{"formula": "gas-phase dissociation Ni(acac)⁺ → Ni + acac⁺ (rearranged)", "case": "acac: acetylacetonato", "xc": "ωB97M-V//ωB97X-D3(BJ)", "remark": "not checked against measurements", "dissociation energy at 0 K [eV]": 5.08}
{"formula": "the gas-phase dissociation SiF3(OSiH3)⁻ → SiF2(OSiH3) + F⁻", "xc": "ωB97M-V//ωB97X-D3(BJ)", "remark": "not checked against measurements; the ion is at best metastable", "dissociation energy at 0 K [eV]": 3.19}
{"formula": "O⁻ + BI dissociation channel of isolated BOI⁻", "xc": "ωB97M-V//ωB97X-D3(BJ)", "remark": "not checked against measurements", "dissociation energy at 0 K [eV]": 7.76}
{"formula": "dissociation of rearranged MoH4⁺ into MoH3 and H⁺ in the gas phase", "xc": "ωB97M-V//ωB97X-D3(BJ)", "remark": "not checked against measurements", "dissociation energy at 0 K [eV]": 7.98}
{"formula": "fragmentation of gaseous GaFI⁺ to GaF⁺ and a neutral I atom", "xc": "ωB97M-V//ωB97X-D3(BJ)", "remark": "not checked against measurements", "dissociation energy at 0 K [eV]": 3.10}
{"formula": "gas-phase dissociation BCl3(OH2)⁻ (in loosely held pieces) → BCl2(OH2)⁻ (as loosely held pieces) + Cl", "xc": "ωB97M-V//ωB97X-D3(BJ)", "remark": "not checked against measurements", "dissociation energy at 0 K [eV]": 4.33}
{"formula": "gas-phase fragmentation [SbH2(NCO)]⁺ → [SbH2]⁺ + NCO", "xc": "ωB97M-V//ωB97X-D3(BJ)", "remark": "not checked against measurements", "dissociation energy at 0 K [eV]": 2.35}
{"formula": "the gas-phase dissociation SnClBr⁺ → SnBr + Cl⁺", "xc": "ωB97M-V//ωB97X-D3(BJ)", "remark": "not checked against measurements", "dissociation energy at 0 K [eV]": 7.17}
{"formula": "gas-phase dissociation WCp(NO)⁺ → WCp⁺ + NO", "xc": "ωB97M-V//ωB97X-D3(BJ)", "remark": "not checked against measurements; spin-contaminated; a ground state's spin is unsure", "dissociation energy at 0 K [eV]": 3.30}
{"formula": "the gas-phase dissociation OsO3F2⁻ → OsO3F⁻ + F", "xc": "ωB97M-V//ωB97X-D3(BJ)", "remark": "not checked against measurements", "dissociation energy at 0 K [eV]": 3.79}
{"formula": "fragmentation of gaseous OsS2⁺ to OsS⁺ and a neutral S atom", "xc": "ωB97M-V//ωB97X-D3(BJ)", "remark": "not checked against measurements; a ground state's spin is unsure", "dissociation energy at 0 K [eV]": 4.41}
{"formula": "gas-phase dissociation 1,2,4,5-C6H2F4⁺ → C6H2F3⁺ (SMILES Fc1[c]cc(F)c(F)c1) + F", "case": "parent molecule: 1,2,4,5-tetrafluorobenzene", "xc": "ωB97M-V//ωB97X-D3(BJ)", "remark": "not checked against measurements", "dissociation energy at 0 K [eV]": 5.43}
{"formula": "gas-phase dissociation SiMe2Cl2⁻ → SiMeCl2 + CH3⁻", "xc": "ωB97M-V//ωB97X-D3(BJ)", "remark": "not checked against measurements; the ion is at best metastable", "dissociation energy at 0 K [eV]": 3.81}
{"formula": "gas-phase dissociation BEtCl2⁻ → BEtCl⁻ + Cl", "xc": "ωB97M-V//ωB97X-D3(BJ)", "remark": "not checked against measurements; the ion is at best metastable", "dissociation energy at 0 K [eV]": 4.51}
{"formula": "H⁻ + FeH(CO)2 dissociation channel of isolated FeH2(CO)2⁻", "xc": "ωB97M-V//ωB97X-D3(BJ)", "remark": "not checked against measurements; unsure, as CCSD(T) disagrees; spin-contaminated; a ground state's spin is unsure", "dissociation energy at 0 K [eV]": 3.16}
{"formula": "the gas-phase dissociation SiH3(OAc)⁻ → SiH2(OAc) + H⁻", "xc": "ωB97M-V//ωB97X-D3(BJ)", "remark": "not checked against measurements; the ion is at best metastable", "dissociation energy at 0 K [eV]": 2.67}
{"formula": "gas-phase dissociation GaMe(OMe)⁺ → GaMe⁺ + OCH3", "xc": "ωB97M-V//ωB97X-D3(BJ)", "remark": "not checked against measurements", "dissociation energy at 0 K [eV]": 3.45}
{"formula": "gas-phase dissociation BMeI2⁺ (rearranged) → BI2 + CH3⁺", "xc": "ωB97M-V//ωB97X-D3(BJ)", "remark": "not checked against measurements", "dissociation energy at 0 K [eV]": 5.13}
{"formula": "gas-phase reaction NiBr(NH2)⁻ → NiBr + NH2⁻", "xc": "ωB97M-V//ωB97X-D3(BJ)", "remark": "not checked against measurements", "dissociation energy at 0 K [eV]": 4.37}
{"formula": "I⁻ + NI2 dissociation channel of isolated NI3⁻", "xc": "ωB97M-V//ωB97X-D3(BJ)", "remark": "not checked against measurements", "dissociation energy at 0 K [eV]": 0.49}
{"formula": "gas-phase dissociation As(NMe2)3⁺ → As(NMe2)2⁺ + NMe2", "xc": "ωB97M-V//ωB97X-D3(BJ)", "remark": "not checked against measurements", "dissociation energy at 0 K [eV]": 1.02}
{"formula": "the gas-phase dissociation Pt(OAc)⁺ → Pt⁺ + OAc", "xc": "ωB97M-V//ωB97X-D3(BJ)", "remark": "not checked against measurements; includes a large, rough spin-orbit shift", "dissociation energy at 0 K [eV]": 3.66}
{"formula": "gas-phase dissociation Al(EtCp)Me⁻ (rearranged) → AlMe + EtCp⁻", "xc": "ωB97M-V//ωB97X-D3(BJ)", "remark": "not checked against measurements", "dissociation energy at 0 K [eV]": 1.30}
{"formula": "the gas-phase dissociation Ga(O2CH)⁺ → Ga + O2CH⁺ (rearranged)", "xc": "ωB97M-V//ωB97X-D3(BJ)", "remark": "not checked against measurements", "dissociation energy at 0 K [eV]": 2.90}
{"formula": "gas-phase reaction B(CF3)2⁻ → B(CF3)⁻ + CF3", "xc": "ωB97M-V//ωB97X-D3(BJ)", "remark": "not checked against measurements; a ground state's spin is unsure", "dissociation energy at 0 K [eV]": 4.34}
{"formula": "the gas-phase dissociation H2CN⁻ → CH2⁻ + N", "case": "parent molecule: methaniminyl radical", "xc": "ωB97M-V//ωB97X-D3(BJ)", "remark": "not checked against measurements", "dissociation energy at 0 K [eV]": 6.34}
{"formula": "gas-phase reaction CClBr2I⁻ → CClBrI⁻ + Br", "xc": "ωB97M-V//ωB97X-D3(BJ)", "remark": "not checked against measurements", "dissociation energy at 0 K [eV]": 1.73}
{"formula": "gas-phase dissociation GeCl4(NH3)⁺ (in loosely held pieces) → GeCl3(NH3) + Cl⁺", "xc": "ωB97M-V//ωB97X-D3(BJ)", "remark": "not checked against measurements; DFT may falsely share the charge between the ion's pieces", "dissociation energy at 0 K [eV]": 6.83}
{"formula": "F⁻ + PF3 dissociation channel of isolated PF4⁻", "xc": "ωB97M-V//ωB97X-D3(BJ)", "remark": "not checked against measurements", "dissociation energy at 0 K [eV]": 2.09}
{"formula": "gas-phase dissociation BiPh2⁻ → BiPh⁻ + Ph", "xc": "ωB97M-V//ωB97X-D3(BJ)", "remark": "not checked against measurements", "dissociation energy at 0 K [eV]": 2.38}
{"formula": "gas-phase dissociation RuCpCl(CO)2⁺ → RuCp(CO)2⁺ + Cl", "xc": "ωB97M-V//ωB97X-D3(BJ)", "remark": "not checked against measurements", "dissociation energy at 0 K [eV]": 2.22}
{"formula": "the gas-phase dissociation Mo(dmae)⁻ (rearranged) → Mo + dmae⁻", "case": "dmae: 2-dimethylaminoethoxo", "xc": "ωB97M-V//ωB97X-D3(BJ)", "remark": "not checked against measurements; a ground state's spin is unsure", "dissociation energy at 0 K [eV]": 2.06}